First-principles data

single Fe adatom on a free-standing pristine 1H-TaS₂ monolayer, adsorption site, 48-atom periodic sheet | rev-vdW-DF2 | work function of the atom-bearing side: 5.72 eV
gas-phase reaction ZrCl2(NMe2)2 → ZrCl2(NMe2) + NMe2 | ωB97M-V//PBE0-D3(BJ) (remark: not checked against measurements) | bond strength as the dissociation enthalpy at T = 298 K: 369.0 kJ mol⁻¹ | Δ_rG (298 K, 1 bar): 315 kJ mol⁻¹ | Δ_rG (500 K, 1 bar): 278 kJ mol⁻¹ | Δ_rG (700 K, 1 bar): 241 kJ mol⁻¹